DFT results

crystal, method, E_act vs. separately adsorbed reactants [eV]
surface reaction CH2C* + O* ⟶ CHC* + OH* on the Mo(111) slab, RPBE//rev-vdW-DF2, 0.92